First-principles data

CoCuGeSi [Pmn21], (010) surface, 11.3 Å film
functional: PBE
density of states within about 0.2 eV of the Fermi energy: 0.599 states/eV per atom

Si2CGe [P3m1], (11-20) surface, 5.3 Å film
functional: PBE
density of states within about 0.2 eV of the Fermi energy: 0.534 states/eV per atom

Sr2HfZrN4 [C2/m], (010) surface, 8.3 Å film
functional: PBEsol
calculated minimum direct energy gap: 0.375 eV

SiO2 [C2], O-site F (F_O) (site 3 of 5), sublattice concentration 1/16
functional: LDA
calculated widest band gap in the vicinity of the Fermi level: 3.747 eV
calculated highest occupied to lowest unoccupied eigenvalue gap: 0.000 eV
experiment: undoped SiO2 (amorphous, fused silica): band gap = 8.7 eV

ordered AlP0.5As0.5 [P3m1], neutral Al vacancy (V_Al) (next to 3 As and 1 P), supercell of 36 atoms
functional: PBE+D4
total spin magnetic moment of the cell: 1.072 μB
maximum local spin moment: 0.468 μB

ZrCoH3 [Cmcm], (100) surface, 5.3 Å film
functional: PBEsol
film thickness t from the outermost nuclear positions: 3.979 Å
minimum atomic pair distance r_min: 1.586 Å

NaSc3HgSb3As [R3m]
functional: PBE
ΔE_f: -0.4 eV/atom

GaS [R-3m], neutral S vacancy, under +2.4% of biaxial strain in the (0001) plane, 52-atom cell
functional: PBE+D3(BJ)
average nearest-neighbor outward relaxation at the defect site: -0.224 Å
maximum displacement of a host atom from its unrelaxed position: 0.248 Å

ordered InSb3Se3Te0.5S2.5, free-standing 2D crystal
functional: PBEsol
nearest-neighbor distance averaged over all atoms: 2.677 Å
thickness d from the bottommost to the topmost atom: 6.986 Å
a-axis lattice constant: 7.880 Å
lattice parameter b: 13.73 Å
average distance from Te to its 3 nearest neighbors: 2.954 Å
average distance from S to its 3 nearest neighbors: 2.718 Å

Ti3Co3Ge2Si [P3], Ge-site Al (Al_Ge) (next to 3 Co and 6 Ti), sublattice concentration 1/6
functional: PBEsol
density of states within about 0.4 eV of the Fermi energy: 0.720 states/eV per atom

TiSi2O6 [C2], O-site P (P_O) (site 3 of 3), with 16.7% phosphorus
functional: PBE
a-axis lattice constant: 10.21 Å
lattice parameter b: 5.091 Å
unit-cell parameter c: 6.069 Å
average of the 2 shortest interatomic distances from the doping site: 2.318 Å
ΔV_atom/V_atom: 12.98 %

ordered CdSe0.25S0.75 [P-43m]
functional: r2SCAN
highest Gamma-point phonon wavenumber of the calculated cell: 277.8 1/cm
energy relative to the composition-weighted average of CdS and CdSe in their F-43m forms: 4.411 meV/atom

K3AuSi3Ge [Pmn21]
functional: mBJ
calculated E_g: 1.2 eV

Y2Sc2AlGaN6 [C2]
functional: vdW-DF-C09
electron effective mass: 0.32 m₀

Fe2CoNi (110) surface [P4/mmm], thickness t = 8.1 Å
functional: PBEsol
WF: 4.9 eV

Ga2AlP3 (100) surface [I-4m2], thickness t = 3.9 Å
functional: PBE+D3
electron affinity: 3.7 eV

ordered AlP0.4As0.6 [R3m], Al-site Pb (Pb_Al) (site 2 of 5), sublattice concentration 1/20
functional: AM05
remark: doubtful: the moment doesn't fit the electron count, so bands are partly filled on this k-mesh
total spin magnetic moment of the cell: 0.535 μB
maximum local spin moment: 0.075 μB

CaAl2Ge2 (11-20) surface [P-3m1], thickness t = 6.3 Å
functional: PET-MAD-S 1.6 (machine-learned potential)
E_surf: 1.0 J/m²

ordered Zr0.5Ti0.5SeTe [P2/m], neutral Zr-on-Ti antisite defect (Zr_Ti), -0.8% biaxial epitaxial strain on (001) (ordered-phase indexing), 24-atom simulation cell, elemental phases as reference
functional: LDA
formation energy: -0.5 eV

Sb3AsP4 [P1]
functional: PET-MAD-S 1.6+D3(BJ) (machine-learned potential)
remark: doubtful: it relaxed to a cell whose proportions differ from the given one's by over 8%
ΔE_f: 0.1 eV/atom

Cu2WS4, S-site As (As_S) in a sheet, with 6.25% arsenic
functional: PBEsol
remark: doubtful
electron affinity: 5.3 eV

ordered PbS0.4Se0.6 (110) surface [C2/m], thickness t = 12.3 Å
functional: LDA
remark: doubtful: it includes the strain energy of another functional's geometry
E_surf: 0.6 J/m²

Sb2Se2Te, Te-site As (As_Te) in a sheet, with 25% arsenic
functional: PBEsol+D3(BJ)
WF: 5.5 eV

Ge3Si6C [Cm]
functional: PET-OMat-S (machine-learned potential)
elastic Debye temperature θ_D: 519.0 K

YPtBi [F-43m], Ag substituting for Pt, 1 in 8
functional: PBE
remark: doubtful: it includes the strain energy of another functional's geometry
substitution energy E_sub: 1.9 eV

Ta2NbC3 [P-3m1], neutral C vacancy (V_C) (next to 3 Nb and 3 Ta), supercell of 24 atoms
functional: PBEsol
density of states within about 0.4 eV of the Fermi energy: 0.358 states/eV per atom

TiMoAl4 (100) surface [P2/m], thickness t = 12.2 Å
functional: PBE
WF: 4.1 eV

Ti2C [Fd-3m], neutral O in an interstitial position (O_i), supercell of 24 atoms
functional: PBEsol
density of states within about 0.4 eV of the Fermi energy: 0.508 states/eV per atom

MoMn [Cmmm]
functional: PBE
total magnetic moment per atom: 0.7 Bohr magnetons per atom

Ga3PAs2 (100) surface [I-4m2], thickness t = 5.9 Å
functional: PBEsol+D3
electron affinity: 4.9 eV

Nb3CN2 [P-6m2], neutral Nb vacancy (next to 6 N), 24-atom cell
functional: PBEsol
density of states within about 0.4 eV of the Fermi energy: 0.380 states/eV per atom

monoclinic HfO2, neutral Hf vacancy (V_Hf), 24-atom simulation cell, Hf-rich chemical potentials
functional: PBE
formation energy: 16.1 eV